{"compound": "AlN (101̄0) surface, bare before adsorption, with 4.3 × 10¹⁴ Cl atoms/cm² adsorbed", "system": "reaction HCl(g) → Cl(surface) + 1/2 H2(g), 0.93 nm² surface cell", "method": "r2SCAN+rVV10", "remark": "not checked against measurements; a rebuilt layer, which a real surface needn't reach", "mean energy change of the reaction on going from zero to this coverage [eV]": -1.16}
{"compound": "hydroxylated rutile SnO2(110), with 4.7 terminal OH and 4.7 bridging OH per nm², after replacing 4.7 OH per nm² by Cl", "system": "reaction OH(surface) + 1/2 Cl2(g) → Cl(surface) + 1/2 O2(g) + 1/2 H2(g), 1.29 nm² cell", "method": "RPBE//r2SCAN+rVV10", "remark": "not checked against measurements; sensitive to the slab's thickness", "mean energy change of the reaction on going from zero to this coverage [eV]": 1.26}
{"compound": "clean Cu(111) surface after uptake of 18.2 Cl atoms/nm²", "system": "reaction 1/2 Cl2(g) → Cl(surface), 0.66 nm² surface cell", "method": "rev-vdW-DF2//r2SCAN+rVV10", "remark": "r2SCAN+rVV10 missed its lab check; a rebuilt layer, which a real surface needn't reach; r2SCAN+rVV10's magnetism here may be an artefact", "mean energy change of the reaction on going from zero to this coverage [eV]": -1.30, "average ΔE of reaction over the coverage range from 13.7 per nm² to the present coverage [eV]": -1.02}
{"compound": "GaAs (110) surface, bare before adsorption, with 4.4 × 10¹⁴ Cl atoms/cm² adsorbed", "system": "reaction Cl(g) → Cl(surface), 1.35 nm² surface cell", "method": "rev-vdW-DF2//r2SCAN+rVV10", "remark": "r2SCAN+rVV10 missed its lab check on metals; a rebuilt layer, which a real surface needn't reach", "mean energy change of the reaction on going from zero to this coverage [eV]": -3.17}
{"compound": "initially bare a-Al₂O₃ after replacement of 5.4 O/nm² with Cl (2 Cl per O replaced)", "system": "reaction O(surface) + Cl2(g) → 2 Cl(surface) + 1/2 O2(g), 1.11 nm² surface cell", "method": "RPBE//r2SCAN+rVV10", "remark": "not checked against measurements; a rebuilt layer, which a real surface needn't reach; one patch of a glass that a learned potential made", "mean energy change of the reaction on going from zero to this coverage [eV]": 0.08}
{"compound": "initially bare bixbyite In2O3(111), after replacing 0.6 O per nm² by 2 F each", "system": "reaction O(surface) + F2(g) → 2 F(surface) + 1/2 O2(g), 1.78 nm² cell", "method": "HSE06//r2SCAN+rVV10", "remark": "not checked against measurements", "mean energy change of the reaction on going from zero to this coverage [eV]": -5.24}
{"compound": "reorganized amorphous HfO₂ surface with fluorine after HF adsorption to a coverage of 1.7 nm⁻²", "system": "reaction HF(g) → HF(surface, split or whole), 1.20 nm² surface cell", "method": "rev-vdW-DF2//r2SCAN+rVV10", "remark": "not checked against measurements; a rebuilt layer, which a real surface needn't reach; one patch of a glass that a learned potential made", "mean energy change of the reaction on going from zero to this coverage [eV]": -1.21, "average ΔE of reaction over the coverage range from 0.8 per nm² to the present coverage [eV]": -1.33}
{"compound": "clean Ru(0001) surface after uptake of 23.8 O atoms/nm²", "system": "reaction H2O(g) → O(surface) + H2(g), 0.76 nm² surface cell", "method": "rev-vdW-DF2//r2SCAN+rVV10", "remark": "r2SCAN+rVV10 missed its lab check; a rebuilt layer, which a real surface needn't reach; r2SCAN+rVV10's magnetism here may be an artefact", "mean energy change of the reaction on going from zero to this coverage [eV]": 0.68}
{"compound": "clean Mo(110) surface after uptake of 28.6 F atoms/nm²", "system": "reaction 1/2 F2(g) → F(surface), 0.84 nm² surface cell", "method": "r2SCAN+rVV10", "remark": "this method missed its lab check; a rebuilt layer, which a real surface needn't reach", "mean energy change of the reaction on going from zero to this coverage [eV]": -3.67, "average ΔE of reaction over the coverage range from 21.5 per nm² to the present coverage [eV]": -3.13}
{"compound": "initially bare MgO(100), after replacing 0.7 O per nm² by 2 Cl each", "system": "reaction O(surface) + Cl2(g) → 2 Cl(surface) + 1/2 O2(g), 1.41 nm² surface cell", "method": "HSE06//r2SCAN+rVV10", "remark": "not checked against measurements", "mean energy change of the reaction on going from zero to this coverage [eV]": -0.11}
{"compound": "m-ZrO₂(1̄11), initially bare, θ(HCl) = 5.3 nm⁻²", "system": "reaction HCl(g) → HCl(surface, split or whole), 1.33 nm² surface cell", "method": "HSE06//r2SCAN+rVV10", "remark": "not checked against measurements; a rebuilt layer, which a real surface needn't reach", "mean energy change of the reaction on going from zero to this coverage [eV]": -1.40, "average ΔE of reaction over the coverage range from 3.0 per nm² to the present coverage [eV]": -1.14}
{"compound": "SiO₂(0001) α-quartz slab, initially clean with siloxane termination, following replacement of oxygen by fluorine (0.7 O nm⁻², 2 F for each)", "system": "reaction O(surface) + 2 HF(g) → 2 F(surface) + H2O(g), 1.44 nm² surface cell", "method": "rev-vdW-DF2//r2SCAN+rVV10", "remark": "not checked against measurements", "mean energy change of the reaction on going from zero to this coverage [eV]": -1.73}
{"compound": "clean Ni(110) surface after uptake of 5.9 H atoms/nm²", "system": "reaction H(g) → H(surface), 0.68 nm² surface cell", "method": "r2SCAN+rVV10", "remark": "this method missed its lab check; its electronic state is in doubt", "mean energy change of the reaction on going from zero to this coverage [eV]": -2.85}
{"compound": "initially adsorbate-free anatase TiO₂(101) with 7.8 × 10¹⁴ O atoms/cm² replaced, 2 Cl for each O", "system": "reaction O(surface) + Cl2(g) → 2 Cl(surface) + 1/2 O2(g), 1.16 nm² surface cell", "method": "RPBE//r2SCAN+rVV10", "remark": "not checked against measurements; a rebuilt layer, which a real surface needn't reach", "mean energy change of the reaction on going from zero to this coverage [eV]": 0.43}
{"compound": "bare buckled-dimer Si(100), p(2×2) cell, following HBr adsorption to 3.4 × 10¹⁴ molecules cm⁻²", "system": "reaction HBr(g) → HBr(surface, split or whole), 1.18 nm² surface cell", "method": "rev-vdW-DF2//r2SCAN+rVV10", "remark": "r2SCAN+rVV10 missed its lab check on metals", "mean energy change of the reaction on going from zero to this coverage [eV]": -2.81, "average ΔE of reaction over the coverage range from 1.7 per nm² to the present coverage [eV]": -2.85}
{"compound": "initially clean β-Si₃N₄(101̄0) with 4.5 N/nm² replaced by F (3 F per N)", "system": "reaction N(surface) + 3/2 F2(g) → 3 F(surface) + 1/2 N2(g), 1.32 nm² surface cell", "method": "rev-vdW-DF2//r2SCAN+rVV10", "remark": "not checked against measurements; a rebuilt layer, which a real surface needn't reach", "mean energy change of the reaction on going from zero to this coverage [eV]": -12.70}
{"compound": "rearranged form of fluorinated β-Ga2O3(010), with terminal F and bridging F, after replacing 2.2 O per nm² by 2 F each", "system": "reaction O(surface) + 2 HF(g) → 2 F(surface) + H2O(g), 1.37 nm² cell", "method": "HSE06//r2SCAN+rVV10", "remark": "not checked against measurements; a rebuilt layer, which a real surface needn't reach", "mean energy change of the reaction on going from zero to this coverage [eV]": -0.79, "average ΔE of reaction over the coverage range from 1.5 per nm² to the present coverage [eV]": -0.74}
{"compound": "hydroxylated wurtzite ZnO(0001), with 5.6 bridging OH per nm², after adsorbing 1.8 HCl per nm²", "system": "reaction HCl(g) → HCl(surface, split or whole), 1.08 nm² cell", "method": "rev-vdW-DF2//r2SCAN+rVV10", "remark": "not checked against measurements; a rebuilt layer, which a real surface needn't reach; the polar slab has an unscreened field", "mean energy change of the reaction on going from zero to this coverage [eV]": -2.20, "average ΔE of reaction over the coverage range from 0.9 per nm² to the present coverage [eV]": -2.16}
{"compound": "Br-adsorbed Ge(100) (θ = 1.6 Br/nm², clean starting surface: p(2×2), buckled dimers)", "system": "reaction 1/2 Br2(g) → Br(surface), 1.28 nm² surface cell", "method": "RPBE//r2SCAN+rVV10", "remark": "r2SCAN+rVV10 missed its lab check on metals", "mean energy change of the reaction on going from zero to this coverage [eV]": -1.55}
{"compound": "clean Al(111) surface after uptake of 1.2 Cl atoms/nm²", "system": "reaction Cl(g) → Cl(surface), 0.83 nm² surface cell", "method": "rev-vdW-DF2//r2SCAN+rVV10", "remark": "r2SCAN+rVV10 missed its lab check", "mean energy change of the reaction on going from zero to this coverage [eV]": -3.55}
{"compound": "initially bare a-InGaZnO₄ with 7.7 HF adsorbed per nm²", "system": "reaction HF(g) → HF(surface, split or whole), 1.16 nm² surface cell", "method": "HSE06//r2SCAN+rVV10", "remark": "not checked against measurements; a rebuilt layer, which a real surface needn't reach; one patch of a glass that a learned potential made", "mean energy change of the reaction on going from zero to this coverage [eV]": -1.37, "average ΔE of reaction over the coverage range from 6.0 per nm² to the present coverage [eV]": -1.02}
{"compound": "GaN(0001) with 75% of the surface Ga atoms terminated by OH and 25% by H₂O, after replacement of 5.7 OH/nm² with Br", "system": "reaction OH(surface) + HBr(g) → Br(surface) + H2O(g), 1.05 nm² surface cell", "method": "HSE06//r2SCAN+rVV10", "remark": "not checked against measurements; a rebuilt layer, which a real surface needn't reach; the polar slab has an unscreened field; the starting surface has a lower form", "mean energy change of the reaction on going from zero to this coverage [eV]": -0.51, "average ΔE of reaction over the coverage range from 2.9 per nm² to the present coverage [eV]": -0.33}
{"compound": "4H-SiC(0001), with one H on each top Si atom, after adsorbing 6.1 O per nm²", "system": "reaction 1/2 O2(g) → O(surface), 0.98 nm² cell", "method": "RPBE//r2SCAN+rVV10", "remark": "r2SCAN+rVV10 missed its lab check on metals; a rebuilt layer, which a real surface needn't reach; on the hexagonally stacked one of this polytype's two terraces; this coverage is unstable against its neighbours, or a lower structure was missed", "mean energy change of the reaction on going from zero to this coverage [eV]": -3.29, "average ΔE of reaction over the coverage range from 2.0 per nm² to the present coverage [eV]": -3.43}
{"compound": "initially bare Si0.5Ge0.5(100), with buckled dimers (p(2×2)), after adsorbing 1.6 F per nm²", "system": "reaction F(g) → F(surface), 1.23 nm² cell", "method": "HSE06//r2SCAN+rVV10", "remark": "r2SCAN+rVV10 missed its lab check on metals; one random arrangement of the alloy", "mean energy change of the reaction on going from zero to this coverage [eV]": -5.28}
{"compound": "initially bare NiAl(110), after adsorbing 1.1 N per nm²", "system": "reaction N(g) → N(surface), 0.92 nm² cell", "method": "r2SCAN+rVV10", "remark": "this method missed its lab check", "mean energy change of the reaction on going from zero to this coverage [eV]": -5.33}
{"compound": "rearranged form of amorphous Ta2O5 with OH, after adsorbing 0.8 HF per nm²", "system": "reaction HF(g) → HF(surface, split or whole), 1.27 nm² cell", "method": "HSE06//r2SCAN+rVV10", "remark": "not checked against measurements; one patch of a glass that a learned potential made", "mean energy change of the reaction on going from zero to this coverage [eV]": -1.09}
{"compound": "monolayer MoS2, after replacing 8.6 S per nm² by 2 O each", "system": "reaction S(surface) + 2 H2O(g) → 2 O(surface) + H2S(g) + H2(g), 1.40 nm² cell", "method": "HSE06//r2SCAN+rVV10", "remark": "not checked against measurements; a rebuilt layer, which a real surface needn't reach", "mean energy change of the reaction on going from zero to this coverage [eV]": 3.08, "average ΔE of reaction over the coverage range from 5.7 per nm² to the present coverage [eV]": 3.07}
{"compound": "HF/α-MoO₃(010) adsorption system (5.4 molecules nm⁻², initially clean surface)", "system": "reaction HF(g) → HF(surface, split or whole), 1.29 nm² surface cell", "method": "RPA@PBEsol//r2SCAN+rVV10", "remark": "not checked against measurements; a rebuilt layer, which a real surface needn't reach; the slab may be too thin", "mean energy change of the reaction on going from zero to this coverage [eV]": -0.21}
{"compound": "hydroxylated cubic bixbyite Y₂O₃(111) (initial bridging OH density 3.1 nm⁻²) at an adsorbed HF coverage of 1.0 nm⁻²", "system": "reaction HF(g) → HF(surface, split or whole), 1.94 nm² surface cell", "method": "r2SCAN+rVV10", "remark": "not checked against measurements", "mean energy change of the reaction on going from zero to this coverage [eV]": -2.42, "average ΔE of reaction over the coverage range from 0.5 per nm² to the present coverage [eV]": -2.40}
{"compound": "initially bare TiN(100), after replacing 1.4 N per nm² by 3 F each", "system": "reaction N(surface) + 3 HF(g) → 3 F(surface) + NH3(g), 0.71 nm² cell", "method": "rev-vdW-DF2//r2SCAN+rVV10", "remark": "not checked against measurements", "mean energy change of the reaction on going from zero to this coverage [eV]": -3.06}
{"compound": "clean Ir(111) surface after uptake of 11.8 S atoms/nm²", "system": "reaction H2S(g) → S(surface) + H2(g), 0.76 nm² surface cell", "method": "rev-vdW-DF2//r2SCAN+rVV10", "remark": "r2SCAN+rVV10 missed its lab check; a rebuilt layer, which a real surface needn't reach", "mean energy change of the reaction on going from zero to this coverage [eV]": -1.01}